LiIrSn4 (I4/mcm), r2SCAN-optimized geometry by LAK => ballistic conductance per unit area across the (001) plane 0.250 ×10¹⁵ S/m², ballistic conductance per unit area across the (100) plane 0.104 ×10¹⁵ S/m², ballistic conductance per unit area across the (110) plane 0.111 ×10¹⁵ S/m², ballistic conductance per unit area across the (101) plane 0.168 ×10¹⁵ S/m², ballistic conductance per unit area across the (111) plane 0.150 ×10¹⁵ S/m²
HfCo2Si2 (I4/mmm), r2SCAN-optimized geometry by LAK => ballistic conductance per unit area across the (001) plane 0.714 ×10¹⁵ S/m², ballistic conductance per unit area across the (100) plane 0.486 ×10¹⁵ S/m², ballistic conductance per unit area across the (110) plane 0.459 ×10¹⁵ S/m², ballistic conductance per unit area across the (101) plane 0.514 ×10¹⁵ S/m², ballistic conductance per unit area across the (111) plane 0.490 ×10¹⁵ S/m²
orthorhombic Cu3Ge, in the setting with a < b by DFT-PBEsol (remark: not checked against measurements) => ballistic conductance per unit area across the (111) plane 0.797 ×10¹⁵ S/m², average Sharvin conductance per unit area over all plane orientations 0.790 ×10¹⁵ S/m²
WAlB MAB phase by r2SCAN with spin–orbit coupling (remark: not checked against measurements) => ballistic conductance per unit area across the (001) plane 0.278 ×10¹⁵ S/m², ballistic conductance per unit area across the (100) plane 0.394 ×10¹⁵ S/m², ballistic conductance per unit area across the (010) plane 0.173 ×10¹⁵ S/m², ballistic conductance per unit area across the (110) plane 0.386 ×10¹⁵ S/m², ballistic conductance per unit area across the (101) plane 0.341 ×10¹⁵ S/m², ballistic conductance per unit area across the (011) plane 0.274 ×10¹⁵ S/m²
HfNi3 (R-3m), r2SCAN-optimized geometry by LAK => ballistic conductance per unit area across the (0001) plane 0.225 ×10¹⁵ S/m², ballistic conductance per unit area across the (10-10) plane 0.126 ×10¹⁵ S/m², ballistic conductance per unit area across the (11-20) plane 0.123 ×10¹⁵ S/m², ballistic conductance per unit area across the (10-11) plane 0.131 ×10¹⁵ S/m²
YRe4Si2 (P42/mnm), r2SCAN structure by DFT-r2SCAN => ballistic conductance per unit area across the (001) plane 0.594 ×10¹⁵ S/m², ballistic conductance per unit area across the (100) plane 0.378 ×10¹⁵ S/m², ballistic conductance per unit area across the (110) plane 0.357 ×10¹⁵ S/m², ballistic conductance per unit area across the (101) plane 0.570 ×10¹⁵ S/m², ballistic conductance per unit area across the (111) plane 0.544 ×10¹⁵ S/m²
V2B3 (Cmcm), r2SCAN-relaxed structure, c < a < b by DFT-r2SCAN => ballistic conductance per unit area across the (111) plane 0.767 ×10¹⁵ S/m²
BaPtSi (P213), r2SCAN structure by r2SCAN with spin–orbit coupling => ballistic conductance per unit area across the (001) plane 0.157 ×10¹⁵ S/m², ballistic conductance per unit area across the (110) plane 0.165 ×10¹⁵ S/m², ballistic conductance per unit area across the (111) plane 0.168 ×10¹⁵ S/m²